According to PBEsol, BaMgGa (space group P4/nmm, tetragonal) has a basal-plane ρλ of 14.29 10⁻¹⁶ Ω m², a product of resistivity and electron mean free path along the c direction of 82.17 10⁻¹⁶ Ω m², a Poisson's ratio (Hill) of 0.256, an isotropic aggregate V_P of 3.277 km/s, a v_t (polycrystal) of 1.876 km/s and a Debye characteristic temperature from elastic data of 201.1 K.
According to r²SCAN, CuAlTe2 (space group R-3m, rhombohedral) has a basal-plane ρλ of 19.07 10⁻¹⁶ Ω m² and a product of resistivity and electron mean free path along the c direction of 17.64 10⁻¹⁶ Ω m².
At the PBEsol level, BaMg2AuZn (space group I4mm, tetragonal) shows a basal-plane ρλ of 12.06 10⁻¹⁶ Ω m², a product of resistivity and electron mean free path along the c direction of 14.66 10⁻¹⁶ Ω m² and a Poisson's ratio (Hill) of 0.381.
According to r²SCAN, PdNiIn2 (space group P4/mmm, tetragonal) has a basal-plane ρλ of 8.577 10⁻¹⁶ Ω m² and a product of resistivity and electron mean free path along the c direction of 9.787 10⁻¹⁶ Ω m².
According to r²SCAN, fcc Ir (space group Fm-3m, cubic) (uniaxially strained by -0.75% along [111]) has a basal-plane ρλ of 3.706 10⁻¹⁶ Ω m², a product of resistivity and electron mean free path along the c direction of 3.778 10⁻¹⁶ Ω m², a strain energy E_s of 1.585 meV atom⁻¹ and a uniaxial stress σ (positive in tension) of -4.897 GPa.
At the PBEsol level, HfTi2C2N (space group P3m1) shows a basal-plane ρλ of 11.70 10⁻¹⁶ Ω m², a product of resistivity and electron mean free path along the c direction of 20.75 10⁻¹⁶ Ω m², a Poisson's ratio (Hill) of 0.197, an isotropic aggregate V_P of 8.049 km/s, a v_t (polycrystal) of 4.943 km/s and a Debye characteristic temperature from elastic data of 741.9 K.
At the r²SCAN level, HfZnNi (space group I4mm, tetragonal) shows a basal-plane ρλ of 18.68 10⁻¹⁶ Ω m² and a product of resistivity and electron mean free path along the c direction of 27.86 10⁻¹⁶ Ω m².
At the PBEsol level, ZrNbIn (space group I4mm, tetragonal) shows a basal-plane ρλ of 14.43 10⁻¹⁶ Ω m² and a product of resistivity and electron mean free path along the c direction of 8.584 10⁻¹⁶ Ω m².
According to PBEsol, CaVB4 (space group P6/mmm, hexagonal) has a basal-plane ρλ of 10.09 10⁻¹⁶ Ω m², a product of resistivity and electron mean free path along the c direction of 19.27 10⁻¹⁶ Ω m², a Poisson's ratio (Hill) of 0.130, an isotropic aggregate V_P of 10.61 km/s, a v_t (polycrystal) of 6.916 km/s and a Debye characteristic temperature from elastic data of 1067 K.
At the optPBE-vdW level, TiZnAl (space group P-6m2, hexagonal) (at the lattice parameters of TiZnGa) shows a basal-plane ρλ of 38.99 10⁻¹⁶ Ω m² and a product of resistivity and electron mean free path along the c direction of 8.897 10⁻¹⁶ Ω m².
At the PBEsol level, CaHfNbIr2 (space group I-4m2, tetragonal) shows a basal-plane ρλ of 19.69 10⁻¹⁶ Ω m², a product of resistivity and electron mean free path along the c direction of 17.13 10⁻¹⁶ Ω m², a Poisson's ratio (Hill) of 0.358, an isotropic aggregate V_P of 4.338 km/s, a v_t (polycrystal) of 2.039 km/s and a Debye characteristic temperature from elastic data of 248.3 K.
According to r²SCAN, RuIr (space group P4/nmm, tetragonal) has a basal-plane ρλ of 3.953 10⁻¹⁶ Ω m² and a product of resistivity and electron mean free path along the c direction of 4.948 10⁻¹⁶ Ω m².
According to PBEsol, VTa4 (space group R-3m, rhombohedral) has a basal-plane ρλ of 5.316 10⁻¹⁶ Ω m², a product of resistivity and electron mean free path along the c direction of 5.071 10⁻¹⁶ Ω m², a Poisson's ratio (Hill) of 0.362, an isotropic aggregate V_P of 4.319 km/s, a v_t (polycrystal) of 2.007 km/s and a Debye characteristic temperature from elastic data of 262.9 K.
At the SOGGA11 level, Ta2RhPd (space group P4/mmm) shows a basal-plane ρλ of 6.985 10⁻¹⁶ Ω m² and a product of resistivity and electron mean free path along the c direction of 8.102 10⁻¹⁶ Ω m².
According to r²SCAN, WTaSi2 (space group P-6m2, hexagonal) (at the lattice parameters of WMoSi2) has a basal-plane ρλ of 10.60 10⁻¹⁶ Ω m² and a product of resistivity and electron mean free path along the c direction of 10.29 10⁻¹⁶ Ω m².
At the r²SCAN level, CoB (space group P63/mmc, hexagonal) shows a basal-plane ρλ of 19.92 10⁻¹⁶ Ω m² and a product of resistivity and electron mean free path along the c direction of 10.01 10⁻¹⁶ Ω m².
At the PBEsol level, Pt5Zn (space group P4/mmm, tetragonal) shows a basal-plane ρλ of 5.302 10⁻¹⁶ Ω m², a product of resistivity and electron mean free path along the c direction of 10.20 10⁻¹⁶ Ω m², a Poisson's ratio (Hill) of 0.378, an isotropic aggregate V_P of 4.212 km/s, a v_t (polycrystal) of 1.866 km/s and a Debye characteristic temperature from elastic data of 256.0 K.
At the PBEsol level, ZrAl (space group P4/mmm) shows a basal-plane ρλ of 8.168 10⁻¹⁶ Ω m² and a product of resistivity and electron mean free path along the c direction of 12.92 10⁻¹⁶ Ω m².
According to r²SCAN, MoRu (space group P-6m2, hexagonal) has a basal-plane ρλ of 5.530 10⁻¹⁶ Ω m² and a product of resistivity and electron mean free path along the c direction of 7.659 10⁻¹⁶ Ω m².
At the PBEsol level, ZrTiAgIn (space group P4mm) shows a basal-plane ρλ of 10.03 10⁻¹⁶ Ω m² and a product of resistivity and electron mean free path along the c direction of 24.66 10⁻¹⁶ Ω m².
According to PBEsol, InPt2Te3 (space group P-3m1) has a basal-plane ρλ of 11.80 10⁻¹⁶ Ω m², a product of resistivity and electron mean free path along the c direction of 15.12 10⁻¹⁶ Ω m², a Poisson's ratio (Hill) of 0.319, an isotropic aggregate V_P of 3.295 km/s, a v_t (polycrystal) of 1.700 km/s and a Debye characteristic temperature from elastic data of 197.7 K.
At the PBEsol level, ZrTiAg (space group P4/mmm, tetragonal) shows a basal-plane ρλ of 18.37 10⁻¹⁶ Ω m², a product of resistivity and electron mean free path along the c direction of 14.61 10⁻¹⁶ Ω m², a Poisson's ratio (Hill) of 0.344, an isotropic aggregate V_P of 4.818 km/s, a v_t (polycrystal) of 2.348 km/s and a Debye characteristic temperature from elastic data of 296.6 K.
At the r²SCAN level, WCo (space group P4/mmm, tetragonal) shows a basal-plane ρλ of 7.173 10⁻¹⁶ Ω m² and a product of resistivity and electron mean free path along the c direction of 9.441 10⁻¹⁶ Ω m².
At the r2SCAN+rVV10 level, Mo2IrNi (space group P4/mmm, tetragonal) shows a basal-plane ρλ of 7.915 10⁻¹⁶ Ω m² and a product of resistivity and electron mean free path along the c direction of 12.07 10⁻¹⁶ Ω m².
According to r2SCAN+D3(BJ)-ATM, cubic ReO3 (space group Pm-3m, cubic) (uniaxially strained by +1% along [111]) has a basal-plane ρλ of 13.13 10⁻¹⁶ Ω m², a product of resistivity and electron mean free path along the c direction of 12.79 10⁻¹⁶ Ω m², a strain energy E_s of 0.840 meV atom⁻¹ and a uniaxial stress σ (positive in tension) of 2.056 GPa.
According to PBEsol, Y2IrAgC (space group P4/mmm, tetragonal) has a basal-plane ρλ of 20.66 10⁻¹⁶ Ω m², a product of resistivity and electron mean free path along the c direction of 16.83 10⁻¹⁶ Ω m², a Poisson's ratio (Hill) of 0.285, an isotropic aggregate V_P of 4.928 km/s, a v_t (polycrystal) of 2.703 km/s and a Debye characteristic temperature from elastic data of 337.3 K.
At the r²SCAN level, Ba2NiGe (space group R3m, rhombohedral) (at the lattice parameters of Ba2PdGe) shows a basal-plane ρλ of 37.39 10⁻¹⁶ Ω m² and a product of resistivity and electron mean free path along the c direction of 138.1 10⁻¹⁶ Ω m².
According to SG4, TaNiCu (space group P-6m2, hexagonal) has a basal-plane ρλ of 8.749 10⁻¹⁶ Ω m² and a product of resistivity and electron mean free path along the c direction of 6.436 10⁻¹⁶ Ω m².
According to PBEsol, LiAgAl2 (space group P4/mmm, tetragonal) has a basal-plane ρλ of 11.14 10⁻¹⁶ Ω m² and a product of resistivity and electron mean free path along the c direction of 17.31 10⁻¹⁶ Ω m².
According to PBEsol, Sc2AsTe (space group R-3m, rhombohedral) has a basal-plane ρλ of 14.03 10⁻¹⁶ Ω m² and a product of resistivity and electron mean free path along the c direction of 35.12 10⁻¹⁶ Ω m².
At the r²SCAN level, NbAuIn2 (space group P4/mmm, tetragonal) (at the lattice parameters of NbCuIn2) shows a basal-plane ρλ of 20.97 10⁻¹⁶ Ω m² and a product of resistivity and electron mean free path along the c direction of 21.06 10⁻¹⁶ Ω m².
At the PBEsol level, SrRh2SiAs (space group I4mm, tetragonal) shows a basal-plane ρλ of 17.40 10⁻¹⁶ Ω m², a product of resistivity and electron mean free path along the c direction of 16.40 10⁻¹⁶ Ω m², a Poisson's ratio (Hill) of 0.236, an isotropic aggregate V_P of 4.933 km/s, a v_t (polycrystal) of 2.901 km/s and a Debye characteristic temperature from elastic data of 366.2 K.